Calculated properties

When the O-transfer channel of the gas-phase RuCl4 + N2O reaction leading to RuOCl4 + N2 is calculated with transition-state theory with Eckart tunneling on ωB97M-V//ωB97X-D3(BJ) (remark: this method missed its lab check on rates; a ground state's spin is unsure; spin-contaminated; a far lower saddle may exist), the log10 of the rate constant in cm³ molecule⁻¹ s⁻¹ (100 °C, high-pressure limit) is -37.9, the log10 of the rate constant in cm³ molecule⁻¹ s⁻¹ (200 °C, high-pressure limit) is -32.5, the log10 of the rate constant in cm³ molecule⁻¹ s⁻¹ (300 °C, high-pressure limit) is -29.0 and the log10 of the rate constant in cm³ molecule⁻¹ s⁻¹ (400 °C, high-pressure limit) is -26.5. When an O atom (bonded to 3 In at 2.01 to 2.14 Å) in In2O3 in the amorphous phase (pristine structure from quench run 5) is calculated with r2SCAN with semicore states (remark: such values missed their lab check; a learned potential made the glass), the quadrupole coupling C_Q of ¹⁷O is 4.47 MHz. We ran harmonic transition-state theory on r2SCAN+rVV10//rev-vdW-DF2 on the reaction H2O* → OH* + H* on Mo(321) precovered with 2.4 (Cp) per nm² (1.67 nm² cell) (remark: the same calculation in rev-vdW-DF2 missed its lab check on clean surfaces' barriers; the layer has a lower arrangement that the search missed) and found that its log10 of the forward rate constant in s⁻¹ (200 °C) is 10.2, its log10 of the forward rate constant in s⁻¹ (300 °C) is 10.7 and its log10 of the forward rate constant in s⁻¹ (400 °C) is 11.1. When Ir(COD)(Cp)(ads) → Ir(cyclo[CCHCHCHCH])(COD)(ads) + H(ads) on Ir(100) (cod: 1,5-cyclooctadiene) is calculated with r2SCAN+rVV10//rev-vdW-DF2 (remark: the same calculation in rev-vdW-DF2 missed its lab check), the activation barrier from the adsorbed reactant is 0.45 eV and the energy of the transition state relative to the gas-phase reactant is -1.76 eV. We ran r2SCAN on an O atom (bonded to 2 In and 2 Zn; 2.84 Å from the defect) at an O vacancy holding two H (charge +2; as one H on metal and a hydroxyl; the missing O was bonded to 2 In and 2 Zn; nearest metals In at 1.9 Å, Zn at 2.1 Å, Zn at 2.2 Å, Ga at 3.1 Å and In at 3.2 Å) in amorphous In-Ga-Zn-O (In:Ga:Zn = 1:1:4) (remark: not checked against measurements; a learned potential made the glass; without the cell's charged background, about 0.2 eV higher per unit of positive charge; with the core hole its sign may differ) and found that its initial-state O 1s binding-energy shift (relative to its element's mean in the defect-free film) is 0.09 eV and its initial-state O 1s binding-energy shift (relative to the same atom without the defect) is 0.10 eV. When [Ce(C2H4NO2)(H2O)6]²⁺ in aqueous solution (dodecahedral, doublet, ligand bound by 1 O on N and 1 carbonyl O, protonated at amide N; ligand, in any protonation state: acetohydroxamate) is calculated with ωB97M-V/SMD//B3LYP-D4 with no outer waters, the intrinsic atomic orbital charge on Ce is 1.46 e, the intrinsic atomic orbital charge on the acetohydroxamate ligand is -0.41 e, the mean intrinsic atomic orbital charge per water ligand is 0.16 e, the intrinsic atomic orbital charge on the most positive H is 0.429 e and the spin population on Ce is 1.01. When the reaction As-As + HCl → As-Cl + H-As of one molecule with one As-As bond in amorphous As2Se3 (at one 2.48 Å bond picked as typical, with the attacked As bonded to 2 Se and 1 As, and the leaving As to 2 Se and 1 As at angles of 97° and 102° to the bond, at the transition state) is calculated with r2SCAN+rVV10 (remark: a learned potential made the glass; the attacked bond doesn't fully break), the Bader charge of the attacked As is 0.50 e, the Bader charge of the leaving As is 0.43 e, the Bader charge of the molecule's Cl is -0.60 e and the Bader charge of the transferred H is 0.00 e. We ran optB88-vdW on rev-vdW-DF2 geometries on an ordered monolayer of the alcohol C12H26O (R-OH → RO* + H*, R = dodecyl, H* on a surface anion) on bare tetragonal SrTiO3(001), TiO2-ended (molecular coverage 3.3 nm⁻², 1 per periodic cell) (remark: this kind of calculation missed its lab check; such changes were mostly too negative) and found that its change in work function on coating (the step in the vacuum level, with no band bending) is -0.64 eV. We ran binary-encounter-Bethe (BEB) theory on G0W0 levels//ωB97X-D3(BJ) on gaseous S(NMe2)2 (name: bis(dimethylamido)sulfur) (remark: not checked against measurements) and found that its total electron-impact ionization cross section at 70 eV is 21.1 Å², its total electron-impact ionization cross section at 100 eV is 20.4 Å², its total electron-impact ionization cross section at 200 eV is 16.0 Å², its total electron-impact ionization cross section at 500 eV is 9.28 Å² and its total electron-impact ionization cross section at 1000 eV is 5.60 Å². When P on Si's site with added H near the SiO2/Si(001) interface, model 3 (located in Si, interface 1 at a distance of 7.7 Å) is calculated with HSE06 (remark: one site in one model; a metastable level; the passivant doesn't stay bonded at the defect; this method missed its lab check), the transition level above valence band of Si (+1/0) is 0.13 eV. We ran rev-vdW-DF2 on the reaction Al(iPr-amd)I* → AlI* + iPr-amd* on Al/Cu-terminated θ-CuAl2(101) (iPr-amd: N,N'-diisopropylacetamidinate) (remark: this method missed its lab check) and found that its activation barrier from the adsorbed reactant is 1.20 eV. We ran HSE06 on r2SCAN geometries on an In atom (bonded to 5 O; 3.53 Å from the defect) at two interstitial H from a split H2 (charge 0; as one H on metal and a hydroxyl; the metals nearest to either H are In at 1.8 Å, Ga at 2.3 Å, In at 2.7 Å, In at 2.7 Å and In at 2.8 Å) in In-Ga-O in the amorphous phase (In:Ga at. ratio 1:1) (remark: such values missed their lab check, which had only other elements; a learned potential made the glass) and found that its quadrupole coupling C_Q of ¹¹⁵In is -189 MHz. We ran r2SCAN on boron at the Σ17 (410)[001] symmetric tilt grain boundary in fcc copper (interstitial, 1.26 solute atoms/nm²) and found that its shortest B-Cu distance is 2.12 Å, its Bader charge of the B solute is -0.36 e and its expansion normal to the boundary, relative to the clean one is 0.06 Å. When the F_O-Sr_Hf associate in monoclinic hafnium oxide (charge 0, spin 1/2, on the O site with 3 Hf at a mean 2.08 Å, about C1 symmetry, nucleus: Hf with 7 O at 1.97 to 2.32 Å, 2.1 Å from the atom with the most spin) is calculated with PBEsol on HSE06 geometries (remark: this charge is never the stable one; the isotropic part lacks core polarization), the isotropic ¹⁷⁷Hf hyperfine coupling a is -15.4 MHz and the axial ¹⁷⁷Hf hyperfine coupling b (A∥ = a + 2b) is -1.07 MHz. We ran r2SCAN on a suspended (101)-oriented film, 0.75 nm in thickness, of ditungsten nitride (W2N) (space group No. 141) (T = 300 K, J ∥ [010], thickness 12 atomic layers, W outermost on both faces, cuts 0.94 Å above the N/W layer beneath) (remark: not checked against measurements; magnetic here, unlike the bulk, perhaps spuriously; functionals differ widely on its moments; another spin state competes) and found that its ballistic conductance per width (Fermi level shifted by -0.2 eV) is 4.42 G₀/nm, its ballistic conductance per width (Fermi level shifted by -0.1 eV) is 4.80 G₀/nm, its ballistic conductance per width (Fermi level shifted by +0.1 eV) is 4.47 G₀/nm and its ballistic conductance per width (Fermi level shifted by +0.2 eV) is 4.30 G₀/nm. When a C DB with three Si nearest neighbours near the interface of SiO2/4H-SiC, polar faces (0.8 Å into the 4H-SiC from interface 2, the C face, (000-1), of 4H-SiC against SiO2, total charge 0, reaction: C• + H2S → C-SH + H) is calculated with LC-ωPBE (remark: one path at one site in one model; the bonds that change differ from those named; not checked against measurements), the forward barrier is 2.27 eV. We ran HSE06 on r2SCAN geometries on a Ga atom (bonded to 4 O; to 5 O without the defect; 2.43 Å from the defect) at interstitial H (charge -1; as a hydroxyl; nearest metals Ga at 2.4 Å, In at 2.5 Å, In at 2.6 Å, In at 2.6 Å and In at 2.9 Å) in amorphous In-Ga oxide (In:Ga = 2:1) (remark: such values missed their lab check; a learned potential made the glass; it may ionize in a larger cell; metals trap two of the electrons, and in HSE06 such forms are almost never as stable as charge +1) and found that its quadrupole coupling C_Q of ⁷¹Ga is -23.8 MHz. When the Cu_Zn-V_O associate in zinc oxide (ZnO) (charge 0, spin 1/2, about Cs symmetry, nucleus: Zn with 3 O at 2.01 Å, 3.03 Å from the atom with the most spin, mean of 2 alike) is calculated with HSE06 (remark: this charge is never the stable one; the isotropic part lacks core polarization), the isotropic ⁶⁷Zn hyperfine coupling a is -3.46 MHz and the axial ⁶⁷Zn hyperfine coupling b (A∥ = a + 2b) is 0.15 MHz. We ran r2SCAN with HSE06 band edges on F_i in ordered inverse spinel zinc orthostannate (space group No. 91) (under the most favourable growth conditions for the dopant, Δμ_F = -2.81 eV relative to the elemental phase) (remark: a lower state may be missing; not checked against measurements) and found that its formation energy with Fermi level at valence band top (charge 0) is 3.33 eV, its formation energy with Fermi level at valence band top (charge -1) is 4.73 eV and its formation energy with Fermi level in mid gap is 3.10 eV. We ran DD-RSH-CAM on Si_i in ordered Mg0.75Cd0.25Te (space group No. 215) (alloy with an ordered atomic arrangement) (remark: a lower state may be missing; the guest may have taken a host atom's site; spin-orbit coupling matters here, and is left out; this method missed its lab check) and found that its transition level above valence band (+4/+2) is 0.66 eV and its transition level below conduction band (+4/+2) is 2.69 eV. When the band of the Si-O stretch of O bonded to Hf and Si (mixed with the Hf-O stretch of O bonded to Hf and Si; one mode per cell) at the reacting site before the step Hf-O-H* + InMe3 → Hf-O-InMe2* + CH4 (earlier: HfCl4 binds at O-H and loses Cl as HCl, then H2O replaces the grafted group's Cl with OH, releasing HCl (three times)) on α-cristobalite SiO2(101) with 4.9 single silanols per nm² (1.6 nm² cell) is calculated with PBEsol (remark: not checked against measurements; rough, from few k-points), the infrared intensity (per cell, summed over both in-plane directions) is 33 km/mol. When the Au_Si-Mn_i associate in silicon (Si) (energetically preferred configuration in each charge state) is calculated with DD-r2SCAN, the lowest principal value of the elastic dipole (positive if it expands the crystal) (charge -1, Fermi level at the valence band top) is 6.7 eV, the middle principal value of the elastic dipole (positive if it expands the crystal) (charge -1, Fermi level at the valence band top) is 6.7 eV and the highest principal value of the elastic dipole (positive if it expands the crystal) (charge -1, Fermi level at the valence band top) is 8.2 eV. When an O atom (bonded to 1 In, 1 Ga and 2 Zn; 3.63 Å from the defect) at an O vacancy holding one H (charge +1; as H on metal; the missing O was bonded to 2 Ga and 2 Zn; nearest metals Zn at 1.7 Å, Ga at 1.9 Å, Ga at 2.3 Å, Zn at 2.4 Å and Ga at 3.4 Å) in amorphous In-Ga-Zn-O (In:Ga:Zn = 1:3:2) is calculated with LAK on r2SCAN geometries (remark: such values missed their lab check; a learned potential made the glass), the quadrupole coupling C_Q of ¹⁷O is 3.41 MHz. We ran r2SCAN with semicore states on a Ga atom (bonded to 4 O at 1.83 to 1.90 Å) in amorphous In-Ga oxide (In:Ga = 1:5) (defect-free, quenched sample 6) (remark: such values missed their lab check; a learned potential made the glass) and found that its quadrupole coupling C_Q of ⁷¹Ga is 16.4 MHz.